According to HSE06, a Ga vacancy next to an In substitutional on Ga in wurtzite gallium nitride in P6₃mc (charge 0, spin 3/2, about Cs symmetry, nucleus: Ga with 4 N at 1.93 to 1.94 Å, 3.91 Å from the atom with the most spin, mean of 2 alike) has a C_Q(⁶⁹Ga) of 7.60 MHz, an electric field gradient asymmetry parameter of 0.49, a spin-up minus spin-down electron count in the atom's Voronoi cell of -0.001 electrons, a site-projected net spin of s character (PAW sphere) of -0.005 electrons, a net p-electron spin within the atom's projector augmented-wave sphere of -0.008 electrons and an integrated d spin density inside the atomic PAW sphere of 0.010 electrons.